formula, space group, system, theory, threshold energy for strong absorption (10 per micrometer) [eV], reflectance at 589 nm [%], RI at 589 nm, k (589 nm), RI at 193 nm, k (193 nm)
monoclinic Au2ZnSiS2Te2, C2, -, DFT-PBEsol, 1.651, 36.90, 3.930, 0.780, 1.620, 2.053
Mg2Cd2ZnTe5, Imm2, -, r²SCAN0, 3.960, 17.61, 2.446, 0.000, 2.664, 2.212
monoclinic Pb3MoO6, C2/m, -2% (001) biaxial strain, DFT-r2SCAN, 2.331, 29.81, 3.396, 0.170, 1.885, 1.242
monoclinic Ba2BiTaO6, C2/m, -0.75% strain applied along the [001] axis, GW (G0W0 from HSE06), 4.476, 14.37, 2.221, 0.000, 2.825, 1.262